Calculated properties

| Compound | Space group | Method | Absorption cross section per particle volume (C_abs/V) for a small sphere immersed in water, 400 to 700 nm [μm²/μm³] | Absorption cross section per particle volume (C_abs/V) for a small sphere immersed in water, 700 to 1350 nm [μm²/μm³] |
|---|---|---|---|---|
| YRu3Si2 | P6/mmm | r²SCAN | 21 | 3.9 |